{"formula": "sodium barium phosphide NaBaP", "sg": "P6̄2m", "case": "(101̄0) slab", "xc": "r2SCAN+rVV10", "surface energy [J/m²]": 0.8}
{"formula": "lanthanum copper zinc arsenide LaCuZnAs₂", "sg": "P3m1", "case": "(011̄1) slab", "xc": "r2SCAN", "surface energy [J/m²]": 0.5}